DFT results

InZrN2 [P4/mmm], superlattice period 1 + 1 | DFT-PBEsol | incompressibility: 201 GPa
GaRhRuNb [P4mm] | DFT-PBEsol | incompressibility: 232 GPa
chalcopyrite copper aluminum ditelluride | PET-OMAD-S (machine-learned potential) | incompressibility: 56 GPa
Pt2Mo5Ti [P-4m2] | PET-OMat-S (machine-learned potential) | incompressibility: 233 GPa
VGeSi [P4/nmm] | PET-OMat-S (machine-learned potential) | incompressibility: 144 GPa
B2 InY [Pm-3m] | DFT (LDA) | incompressibility: 71 GPa
rock-salt strontium telluride | DFT (LDA) | incompressibility: 39 GPa; vs expt.: bulk modulus 40 GPa
rock-salt BaSe [Fm-3m], at 2 GPa | DFT-PBEsol | incompressibility: 49 GPa; vs expt.: BaSe (Fm-3m) at ambient pressure: bulk modulus 41.5 GPa